{"compound": "interstitial H near the interface of amorphous Al2O3 on ZnO(11-20)", "system": "5.5 Å into ZnO off interface 1, relaxed to 1 O bond(s) at charge +1 and to 3 Zn bond(s) at charge -1", "method": "HSE06 hybrid DFT", "remark": "one site in one model; shallow levels aren't counted", "stable charge state q for EF anywhere in the ZnO band gap [e]": 1}